Calculated properties

compound	symmetry	case	theory	result
S7Se	C2/c, monoclinic	-	DFT-HSE06	calculated least direct gap 2.96 eV
Al6Co5	Immm, orthorhombic	-	DFT-r2SCAN	shear modulus 112 GPa; Young's modulus 268.8 GPa
Ga2S6SiSn	Fdd2, orthorhombic	-	DD-RSH-CAM with spin-orbit coupling	calculated excess of the least direct gap over the band gap by DD-RSH-CAM 0.00 eV
Mg3Sb2	P-3m1, trigonal	-	DFT-r2SCAN	net moment 0.0 μB/atom
Al7La2	P-3m1, trigonal	-	DFT-r2SCAN	tensile strain at the peak stress 18 %; ideal tensile strength along c 9.42 GPa
La2Ru	Pnma	(011) surface	DFT-r2SCAN	work function 2.5 eV
Ge3Ti3V2	P63/mcm, hexagonal	-	DFT-r2SCAN	density 6.35 g/cm³; energy above competing phases -27 meV/atom; cohesive energy 5.05 eV/atom; states at Fermi level 0.43 per eV per atom
Ba2H6Pt	Cmce, orthorhombic	-	derived from G0W0@HSE06	widening of HSE06's gap by G0W0 0.62 eV
Ca2Pt12Si7	P-3, trigonal	(10-11) surface plane	DFT-r2SCAN	work function 4.3 eV
HfMnP	Pnma, orthorhombic	j: 0.9, double counting: fixed, bands: pbesol, kelvin: 600	PBEsol+DMFT at 600 K with J = 0.9 eV and a fixed double counting, paramagnetic	paramagnet's gap by DMFT 0.0 eV; paramagnet's largest lasting local moment along one axis by DMFT 2.14 μB; largest instantaneous local moment along one axis by DMFT 2.75 μB
Ag4O5Sb2	Pnna, orthorhombic	-	DFT-r2SCAN	volume 16 Å³/atom
LaO9V3	P21/m, monoclinic	-	DD-RSH-CAM with spin-orbit coupling	calculated excess of the least direct gap over the band gap by DD-RSH-CAM 0.00 eV
MnNi2	P4/mmm, tetragonal	(1 0 0) surface plane	DFT-r2SCAN	surface energy 2.4 J/m2
orthorhombic Sb2Se3	-	-	a photovoltaic cell's simulation (drift-diffusion, with HSE06's gap and AMSET on r2SCAN's bands)	cell efficiency under the laser at 405 nm 23.0 %; fill factor under the laser at 405 nm 81 %; short-circuit current per watt under the laser at 405 nm 327 mA/W; open-circuit voltage under the laser at 405 nm 0.87 V
FeRh7	Fm-3m, cubic	-	DFT-r2SCAN	calculated band gap 0.0 eV
Sc3Tc	P63/mmc, hexagonal	-	DFT-r2SCAN	density 4.84 g/cm³; energy above competing phases 137 meV/atom; cohesive energy 4.62 eV/atom; states at Fermi level 0.64 per eV per atom